Computed values

r2SCAN run on Zr2TiNi3PdAs4 (Pm) finished: EFG tensor eigenvalue Vzz for Ti = -1.12 ×10²¹ V/m², Ti quadrupolar asymmetry parameter ηQ = 0.91, magnitude of e²qQ/h at the Ti site = 6.70 MHz, maximum titanium nuclear quadrupole resonance (NQR) frequency = 1.31 MHz
r2SCAN+U run on CaF6Ni2 (P-31m) finished: EFG tensor eigenvalue Vzz for Ca = -0.77 ×10²¹ V/m², Ca quadrupolar asymmetry parameter ηQ = 0.00, magnitude of e²qQ/h at the Ca site = 0.755 MHz, maximum calcium nuclear quadrupole resonance (NQR) frequency = 0.162 MHz, EFG tensor eigenvalue Vzz for Ni = 0.21 ×10²¹ V/m², Ni quadrupolar asymmetry parameter ηQ = 0.00
r2SCAN run on Ga5Rh (Cmcm) finished: EFG tensor eigenvalue Vzz for Rh = 3.18 ×10²¹ V/m², Rh quadrupolar asymmetry parameter ηQ = 0.31
r2SCAN run on CaNi12 (I4/mmm) finished: EFG tensor eigenvalue Vzz for Ca = 0.14 ×10²¹ V/m², Ca quadrupolar asymmetry parameter ηQ = 0.00, magnitude of e²qQ/h at the Ca site = 0.136 MHz, maximum calcium nuclear quadrupole resonance (NQR) frequency = 0.029 MHz